Calculated properties

1. SrNiCu2 (R3m): vdW-DF N(E) within ~0.4 eV of E$_{F}$ 0.517 states/eV per atom
2. Ti3Si (Pmmn): MS-PBEl formation enthalpy -0.4 eV per atom
3. Rb$_{2}$SrCaAsP (Pm, monoclinic), (2,2) superlattice: r2SCAN bulk modulus B 22 GPa
4. AgNiIn$_{2}$ (P$\bar{6}$m2, hexagonal): r2SCAN atomic volume 18 Å^3/atom